Ta2TiC3 (space group P-3m1), (10-10) surface, 5.4 Å film
functional: PBE
vacuum work function: 4.44 eV

Sb3GaSe2Te4 (space group #8), free-standing 2D crystal, 1 layer
functional: PET-OMat-S (machine-learned potential)
remark: doubtful: it includes the strain energy of another functional's geometry
E_form: -0.18 eV per atom